Computed values

Calculations on CrB-type HfAl (ion: Al, by: vacancy, directions: 1) with a learned potential (on structures that it relaxed and DFT didn't) yield a vacancy-mediated Al migration barrier (MLIP) of 0.99 eV.